Computed values

With r²SCAN, we obtain for CrB-type VB a hyperbolic window width ΔE of 0.00 eV, a C* (CIE L*C*h) of 5, a perceptual lightness L* of 75, a color coordinate a* of 5, a CIELAB b* of 1 and a minimum principal-axis plasma energy ħω_p,min of 3.49 eV. Calculations on Ti5Tl in Cmmm with r²SCAN yield a hyperbolic window width ΔE of 0.00 eV, a C* (CIE L*C*h) of 2, a perceptual lightness L* of 80, a color coordinate a* of -1, a CIELAB b* of 1 and a minimum principal-axis plasma energy ħω_p,min of 1.54 eV. With r²SCAN, we obtain for cubic Os3Ge7 in Im-3m, #229 a hyperbolic window width ΔE of 0.00 eV, a C* (CIE L*C*h) of 6, a perceptual lightness L* of 66.1, a color coordinate a* of 2, a CIELAB b* of -6 and a minimum principal-axis plasma energy ħω_p,min of 2.87 eV. With r²SCAN, we obtain for rhombohedral LuScO2 in R-3m, #166 a hyperbolic window width ΔE of 0.82 eV, a C* (CIE L*C*h) of 12, a perceptual lightness L* of 76, a color coordinate a* of -7, a CIELAB b* of 9 and a solar absorptance α_s (flat surface) of 59 %. Calculations on orthorhombic TaAlB in Cmcm, #63 with r²SCAN yield a hyperbolic window width ΔE of 0.06 eV, a C* (CIE L*C*h) of 6, a perceptual lightness L* of 71.1, a color coordinate a* of -1, a CIELAB b* of -5 and a minimum principal-axis plasma energy ħω_p,min of 3.03 eV. With r2SCAN+rVV10, we obtain for BiSb2Se3 in P-3m1 a hyperbolic window width ΔE of 0.00 eV, a C* (CIE L*C*h) of 6, a perceptual lightness L* of 80, a color coordinate a* of -2, a CIELAB b* of -6 and a solar absorptance α_s (flat surface) of 48 %. Calculations on monoclinic Ag3BiTe4 in C2/m, #12 with r2SCAN+rVV10 yield a hyperbolic window width ΔE of 0.00 eV, a C* (CIE L*C*h) of 2, a perceptual lightness L* of 82, a color coordinate a* of -2, a CIELAB b* of -1 and a minimum principal-axis plasma energy ħω_p,min of 2.79 eV. With r²SCAN, we obtain for tetragonal PuRh2Si2 in I4/mmm, #139 a hyperbolic window width ΔE of 0.00 eV, a C* (CIE L*C*h) of 8, a perceptual lightness L* of 77, a color coordinate a* of 1, a CIELAB b* of 8 and a minimum principal-axis plasma energy ħω_p,min of 1.80 eV. With r²SCAN, we obtain for trigonal Ni3AlO6 in P-3m1, #164 a hyperbolic window width ΔE of 0.00 eV, a C* (CIE L*C*h) of 5, a perceptual lightness L* of 60, a color coordinate a* of -5, a CIELAB b* of 1 and a minimum principal-axis plasma energy ħω_p,min of 0.21 eV. Calculations on monoclinic Er2Mo2C3 in C2/m, #12 with r²SCAN yield a hyperbolic window width ΔE of 0.00 eV, a C* (CIE L*C*h) of 8, a perceptual lightness L* of 73.2, a color coordinate a* of -1, a CIELAB b* of 8 and a minimum principal-axis plasma energy ħω_p,min of 2.41 eV. Calculations on CaPdBi in Pnma with r2SCAN+rVV10 yield a hyperbolic window width ΔE of 0.00 eV, a C* (CIE L*C*h) of 5, a perceptual lightness L* of 68, a color coordinate a* of -2, a CIELAB b* of -4 and a minimum principal-axis plasma energy ħω_p,min of 3.19 eV. With r²SCAN, we obtain for cubic Y3BCl3 in I4132, #214 a hyperbolic window width ΔE of 0.00 eV, a C* (CIE L*C*h) of 4, a perceptual lightness L* of 51, a color coordinate a* of 0.00, a CIELAB b* of 4.5 and a minimum principal-axis plasma energy ħω_p,min of 1.99 eV. With r2SCAN+rVV10, we obtain for hexagonal Sc6FeAs2 in P-62m, #189 a hyperbolic window width ΔE of 0.00 eV, a C* (CIE L*C*h) of 9, a perceptual lightness L* of 72, a color coordinate a* of 0.00, a CIELAB b* of 9 and a minimum principal-axis plasma energy ħω_p,min of 1.73 eV. With r2SCAN+D4, we obtain for TiS5 in Cmcm a hyperbolic window width ΔE of 0.00 eV, a C* (CIE L*C*h) of 5, a perceptual lightness L* of 69, a color coordinate a* of -5, a CIELAB b* of 1 and a solar absorptance α_s (flat surface) of 61 %. With r²SCAN, we obtain for Ba3Al3Si2 in Cmcm a hyperbolic window width ΔE of 0.22 eV, a C* (CIE L*C*h) of 1, a perceptual lightness L* of 71, a color coordinate a* of 1, a CIELAB b* of 1 and a minimum principal-axis plasma energy ħω_p,min of 1.19 eV. Calculations on monoclinic VCu in P21/m, #11 with r²SCAN yield a hyperbolic window width ΔE of 0.00 eV, a C* (CIE L*C*h) of 4, a perceptual lightness L* of 82, a color coordinate a* of -2, a CIELAB b* of 3 and a minimum principal-axis plasma energy ħω_p,min of 3.04 eV. Calculations on tetragonal Mg5FeRh6 in P4/mmm, #123 with r²SCAN yield a hyperbolic window width ΔE of 0.00 eV, a C* (CIE L*C*h) of 1, a perceptual lightness L* of 78.4, a color coordinate a* of 0.00, a CIELAB b* of 0.0 and a minimum principal-axis plasma energy ħω_p,min of 3.78 eV. Calculations on trigonal Ti6Al2C in P-3m1, #164 with r²SCAN yield a hyperbolic window width ΔE of 0.00 eV, a C* (CIE L*C*h) of 4, a perceptual lightness L* of 75.8, a color coordinate a* of 4, a CIELAB b* of 0.0 and a minimum principal-axis plasma energy ħω_p,min of 1.48 eV. With r²SCAN, we obtain for Tm6Ni2Si in Immm a hyperbolic window width ΔE of 0.00 eV, a C* (CIE L*C*h) of 2, a perceptual lightness L* of 78, a color coordinate a* of 1, a CIELAB b* of 2 and a minimum principal-axis plasma energy ħω_p,min of 1.73 eV. With r²SCAN, we obtain for tetragonal LaCoSiN in P4/nmm, #129 a hyperbolic window width ΔE of 0.41 eV, a C* (CIE L*C*h) of 4, a perceptual lightness L* of 63, a color coordinate a* of 4, a CIELAB b* of 2 and a minimum principal-axis plasma energy ħω_p,min of 0.84 eV. Calculations on NbNiAs in Pnma with r²SCAN yield a hyperbolic window width ΔE of 0.00 eV, a C* (CIE L*C*h) of 2, a perceptual lightness L* of 76, a color coordinate a* of 2, a CIELAB b* of 0.0 and a minimum principal-axis plasma energy ħω_p,min of 2.05 eV. With r²SCAN, we obtain for trigonal Y2CH2 in P-3m1, #164 a hyperbolic window width ΔE of 0.00 eV, a C* (CIE L*C*h) of 11, a perceptual lightness L* of 61, a color coordinate a* of 4, a CIELAB b* of 10 and a solar absorptance α_s (flat surface) of 69 %. With r²SCAN, we obtain for cubic HfMoTc2 in Fm-3m, #225 a hyperbolic window width ΔE of 0.00 eV, a C* (CIE L*C*h) of 1, a perceptual lightness L* of 84.9, a color coordinate a* of 1, a CIELAB b* of 1 and a minimum principal-axis plasma energy ħω_p,min of 3.86 eV. With r²SCAN, we obtain for tetragonal Zr2Zn in I4/mmm, #139 a hyperbolic window width ΔE of 0.00 eV, a C* (CIE L*C*h) of 1, a perceptual lightness L* of 79, a color coordinate a* of 1, a CIELAB b* of -1 and a minimum principal-axis plasma energy ħω_p,min of 3.45 eV. With r²SCAN, we obtain for Ta6S in P-1 a hyperbolic window width ΔE of 0.00 eV, a C* (CIE L*C*h) of 2, a perceptual lightness L* of 80, a color coordinate a* of 0.00, a CIELAB b* of 2 and a minimum principal-axis plasma energy ħω_p,min of 1.69 eV. Calculations on orthorhombic SrBiSb in Cmcm, #63 with r2SCAN+rVV10 yield a hyperbolic window width ΔE of 0.70 eV, a C* (CIE L*C*h) of 10, a perceptual lightness L* of 77, a color coordinate a* of 5, a CIELAB b* of 8 and a minimum principal-axis plasma energy ħω_p,min of 1.21 eV. With r2SCAN+rVV10, we obtain for tetragonal Sr9Bi3N2 in P4/mmm, #123 a hyperbolic window width ΔE of 0.00 eV, a C* (CIE L*C*h) of 8, a perceptual lightness L* of 63.8, a color coordinate a* of -1, a CIELAB b* of -8 and a minimum principal-axis plasma energy ħω_p,min of 1.54 eV. Calculations on orthorhombic VFe2B4 in Immm, #71 with r²SCAN yield a hyperbolic window width ΔE of 0.00 eV, a C* (CIE L*C*h) of 3, a perceptual lightness L* of 77, a color coordinate a* of 0.00, a CIELAB b* of 3 and a minimum principal-axis plasma energy ħω_p,min of 2.07 eV. Calculations on monoclinic Zr4Zn2O in C2/m, #12 with r²SCAN yield a hyperbolic window width ΔE of 0.00 eV, a C* (CIE L*C*h) of 4, a perceptual lightness L* of 77.2, a color coordinate a* of -1, a CIELAB b* of 4 and a minimum principal-axis plasma energy ħω_p,min of 2.44 eV. With r²SCAN, we obtain for Ta3AlB8 in P6/mmm a hyperbolic window width ΔE of 0.00 eV, a C* (CIE L*C*h) of 7, a perceptual lightness L* of 80, a color coordinate a* of 3, a CIELAB b* of 7 and a minimum principal-axis plasma energy ħω_p,min of 4.99 eV. Calculations on SmPtGe2 in Immm with r²SCAN yield a hyperbolic window width ΔE of 0.00 eV, a C* (CIE L*C*h) of 1, a perceptual lightness L* of 75, a color coordinate a* of -1, a CIELAB b* of 1 and a minimum principal-axis plasma energy ħω_p,min of 2.52 eV. Calculations on hexagonal LaGa2 in P6/mmm, #191 with r²SCAN yield a hyperbolic window width ΔE of 0.00 eV, a C* (CIE L*C*h) of 4, a perceptual lightness L* of 71.7, a color coordinate a* of 2, a CIELAB b* of -4 and a minimum principal-axis plasma energy ħω_p,min of 3.31 eV.